DD-PBE0 on HSE06 geometries gives a vacancy of O next to a vacancy of O in beta-Ga2O3 (C2/m) (charge +1, spin 1/2, on the O site with 3 Ga at a mean 1.91 Å and the O site with 3 Ga at a mean 1.87 Å, about C1 symmetry, nucleus: Ga with 4 O at 1.83 to 1.91 Å, 5.79 Å from the atom with the most spin) (remark: this charge is never the stable one) a ⁶⁹Ga nuclear quadrupole coupling eQV_zz/h of 22.8 MHz and a Voronoi atomic spin population ρ of 0.004 electrons. PBEsol on HSE06 geometries predicts that As on N's site next to Be on Ga's site in wurtzite GaN (P63mc) (charge 0, spin 1/2, about Cs symmetry, nucleus: Ga with 3 N at 1.92 to 1.93 Å and 1 As at 2.30 Å, 2.3 Å from the atom with the most spin) has a ⁶⁹Ga nuclear quadrupole coupling eQV_zz/h of 12.2 MHz and a Voronoi atomic spin population ρ of 0.016 electrons.